When a C atom (bonded to H and 2 C, and to Hf of the surface; one of 2 alike) of intact adsorbed Ru(EtCp)2 on bare monoclinic HfO2(001) (coverage 0.95 per nm²) is calculated with PBEsol ΔSCF on r2SCAN+rVV10 geometries (remark: its lab check passed, but had no case like this; the surface is metastable, as it has a lower form; partly dissociated, with a bond stretched by over 18%; a bond of the surface opens), the core-level C 1s binding energy (from the vacuum level of the adsorbate-free surface, calibrated to one measured line) is 289.84 eV.